Relaxed structures from a DFT study of the aqueous cleavage of the Si-O bond of Si(OSi(OH)3)F2-OSi(OH)3 (a cluster model of SiO2) by water (helped by H3PO4); 3 further explicit waters

They can include metastable forms and fragments. Learned potentials proposed many of the starting structures.

The reactants' complex (2 F, 17 H, 16 O, 1 P and 3 Si atoms, singlet), relaxed in B3LYP-D4 in a continuum of water:
39
pbc="F F F"
O -0.897 -1.793 -0.255
Si -1.805 -1.61 1.084
O -2.543 -0.159 1.045
O -2.919 -2.79 1.139
O -0.837 -1.722 2.405
Si 0.397 -1.182 3.262
F -0.146 -0.534 4.612
F 1.28 -2.423 3.73
O 1.305 -0.122 2.504
Si 2.193 0.658 1.379
O 2.607 -0.423 0.233
O 3.491 1.202 2.202
O 1.371 1.923 0.773
O 2.043 2.798 -1.851
O -0.564 0.066 -2.098
P -1.165 1.481 -1.708
O -1.09 1.681 -0.221
O -2.609 1.586 -2.281
O -0.383 2.516 -2.557
O 1.444 -2.893 -0.056
O -4.407 0.33 -0.951
O 2.262 0.088 -2.345
H -0.013 -2.285 -0.184
H -2.006 0.607 0.699
H -3.537 -2.844 1.885
H 2.52 -0.207 -0.739
H 4.218 1.622 1.718
H 0.437 1.805 0.442
H 0.609 2.67 -2.285
H 2.364 1.917 -2.145
H -0.704 -0.657 -1.408
H 1.296 -0.032 -2.459
H -3.349 1.097 -1.759
H 1.958 2.692 -0.879
H 1.974 -2.086 0.142
H -5.137 0.9 -0.664
H -3.911 0.102 -0.132
H 1.561 -3.478 0.708
H 2.691 -0.502 -2.983

The products' complex (2 F, 17 H, 16 O, 1 P and 3 Si atoms, singlet), relaxed in B3LYP-D4 in a continuum of water:
39
pbc="F F F"
O 0.761 -0.907 -4.502
Si 0.855 -0.872 -2.876
O 1.011 -2.359 -2.229
O 2.119 0.066 -2.458
O -0.551 -0.22 -2.379
Si -1.886 0.388 -1.783
F -2.908 0.621 -2.991
F -2.633 -0.662 -0.841
O -2.015 -0.099 2.506
Si -2.016 1.521 2.612
O -0.475 2.083 2.581
O -2.771 2.261 1.343
O -2.808 1.966 3.962
O 3.132 -2.868 -0.591
O 0.046 -0.854 0.975
P 1.436 -0.444 1.342
O 2.473 -1.582 1.469
O 1.495 0.246 2.758
O 2.045 0.568 0.29
O 0.627 2.733 0.181
O -0.642 -3.106 -0.355
O -1.643 1.77 -1.001
H 1.496 -1.269 -5.02
H 0.315 -2.695 -1.58
H 2.256 0.209 -1.497
H -0.11 2.489 1.753
H -3.74 2.247 1.295
H -2.745 1.417 4.758
H 3.948 -2.507 -0.972
H 2.427 -2.702 -1.267
H -1.297 -0.488 1.94
H -2.16 1.996 -0.177
H 0.797 0.951 2.862
H 2.745 -2.106 0.605
H 1.536 1.445 0.209
H -1.578 -3.021 -0.591
H -0.447 -2.318 0.21
H 1.016 3.574 -0.107
H -0.111 2.526 -0.435

An intermediate (2 F, 17 H, 16 O, 1 P and 3 Si atoms, singlet), relaxed in B3LYP-D4 in a continuum of water:
39
pbc="F F F"
O 2.832 0.351 -2.079
Si 1.363 -0.213 -1.611
O 1.646 -1.153 -0.287
O 0.744 -1.146 -2.791
O 0.376 1.001 -1.234
Si -0.852 1.629 -0.319
F -1.885 1.579 -1.768
F -1.028 3.252 -0.379
O 0.043 1.722 1.134
Si 1.272 1.544 2.126
O 2.487 0.603 1.558
O 0.639 0.76 3.439
O 1.978 2.965 2.539
O -1.314 -0.882 2.525
O -3.971 -2.463 -2.678
P -2.889 -1.756 -1.778
O -2.058 -0.793 -2.72
O -3.663 -0.849 -0.78
O -2.035 -2.813 -1.174
O -2.031 0.66 0.384
O -0.363 -2.489 0.736
O 4.345 1.573 -0.049
H 2.895 0.872 -2.895
H 2.015 -0.646 0.487
H -0.23 -1.15 -2.892
H 3.242 1.017 1.044
H 1.236 0.505 4.16
H 1.412 3.717 2.768
H -1.945 -1.226 3.175
H -0.623 -0.38 3.024
H -4.558 -1.872 -3.183
H -2.054 0.179 -2.457
H -0.753 -1.887 1.463
H -1.802 0.247 1.249
H -3.046 -0.184 -0.265
H 0.436 -2.007 0.343
H -1.053 -2.599 -0.016
H 3.965 1.157 -0.854
H 5.224 1.178 0.055

An intermediate (2 F, 17 H, 16 O, 1 P and 3 Si atoms, singlet), relaxed in B3LYP-D4 in a continuum of water:
39
pbc="F F F"
O -1.537 -2.599 -3.346
Si -0.485 -1.93 -2.291
O -0.233 -2.965 -1.054
O 0.95 -1.794 -3.085
O -0.959 -0.495 -1.752
Si -1.967 0.707 -1.268
F -2.629 0.882 -2.828
F -3.472 0.32 -0.72
O -1.361 0.564 0.412
Si -1.768 1.286 1.816
O -0.678 2.406 2.262
O -3.249 1.974 1.723
O -1.695 0.189 3.046
O 3.288 -2.346 -1.8
O 0.623 -0.966 0.739
P 2.041 -0.328 0.797
O 3.074 -1.422 0.498
O 2.301 0.248 2.199
O 2.194 0.786 -0.265
O 0.801 2.886 0.003
O 0.784 -0.318 4.086
O -1.448 2.302 -1.287
H -2.474 -2.656 -3.107
H 0.142 -2.55 -0.253
H 1.032 -1.169 -3.822
H -0.069 2.728 1.558
H -3.917 1.536 1.173
H -2.328 -0.545 3.069
H 4.016 -1.911 -2.272
H 2.47 -2.136 -2.316
H -0.19 -0.338 0.576
H -1.644 2.773 -2.112
H 1.655 -0.021 2.998
H 3.157 -1.803 -0.493
H 1.642 1.657 -0.155
H 0.857 -1.254 4.33
H -0.145 -0.195 3.767
H 1.227 3.72 -0.251
H -0.003 2.776 -0.578

An intermediate (2 F, 17 H, 16 O, 1 P and 3 Si atoms, singlet), relaxed in B3LYP-D4 in a continuum of water:
39
pbc="F F F"
O -1.526 -2.619 -3.382
Si -0.512 -1.875 -2.341
O -0.256 -2.816 -1.04
O 0.927 -1.712 -3.114
O -1.057 -0.422 -1.895
Si -2.102 0.736 -1.441
F -2.789 0.946 -2.951
F -3.529 0.296 -0.798
O -1.408 0.529 0.353
Si -1.786 1.263 1.818
O -0.637 2.349 2.173
O -3.218 2.01 1.64
O -1.871 0.133 2.976
O 3.281 -2.362 -1.854
O 0.599 -0.965 0.717
P 1.996 -0.415 0.808
O 3.097 -1.47 0.518
O 2.295 0.133 2.244
O 2.273 0.747 -0.198
O 0.755 2.842 -0.093
O 0.539 -0.572 4.069
O -1.592 2.31 -1.319
H -2.462 -2.712 -3.149
H 0.112 -2.317 -0.271
H 1.001 -1.134 -3.888
H -0.062 2.667 1.433
H -4.002 1.495 1.393
H -1.029 -0.166 3.399
H 4.014 -1.933 -2.324
H 2.467 -2.117 -2.356
H -0.593 -0.095 0.423
H -1.818 2.866 -2.081
H 1.64 -0.143 2.96
H 3.166 -1.824 -0.453
H 1.666 1.563 -0.163
H 0.687 -0.122 4.918
H 0.606 -1.521 4.269
H 1.177 3.681 -0.332
H -0.046 2.746 -0.669

An intermediate (2 F, 17 H, 16 O, 1 P and 3 Si atoms, singlet), relaxed in B3LYP-D4 in a continuum of water:
39
pbc="F F F"
O -0.419 -2.351 -0.88
Si -0.338 -1.292 -2.135
O 1.189 -0.746 -2.298
O -0.656 -2.03 -3.555
O -1.382 -0.089 -1.857
Si -2.068 1.169 -1.085
F -2.963 2.168 -1.99
F -3.419 0.306 -0.589
O -1.619 1.61 0.424
Si -1.668 1.315 2.012
O -0.687 2.496 2.618
O -3.155 1.33 2.665
O -1.092 -0.175 2.352
O 1.687 -2.387 0.654
O 1.777 2.507 1.532
P 2.048 1.17 0.725
O 1.465 -0.002 1.483
O 3.639 1.081 0.688
O 1.627 1.319 -0.715
O -2.434 -2.124 0.788
O 3.339 -2.243 -1.304
O -0.585 2.305 -1.648
H -1.22 -2.31 -0.268
H 1.431 0.03 -1.716
H -1.431 -2.608 -3.623
H -0.615 2.597 3.58
H -3.736 2.095 2.533
H -0.139 -0.271 2.091
H 1.639 -1.423 1.027
H 2.444 -2.377 -0.041
H 0.879 2.569 1.957
H -0.454 2.374 -2.608
H 4.054 0.913 1.552
H 0.844 -2.472 0.096
H -3.074 -1.546 0.336
H 2.704 -1.719 -1.844
H 4.095 -1.653 -1.152
H -2.01 -1.537 1.451
H 0.301 2.006 -1.258
